Computed values

Compound; System; Method; Remark; lg(k_fwd/s⁻¹) at 200 °C; lg(k_fwd/s⁻¹) at 300 °C; lg(k_fwd/s⁻¹) at 400 °C
reaction Ru(cod)(CO)3* → Ru(CO)3* + cod* on Ru(0001); cod: 1,5-cyclooctadiene; harmonic transition-state theory on rev-vdW-DF2; "this method missed its lab check on barriers; a ligand is bound by another atom than usual"; -7.9; -3.9; -1.1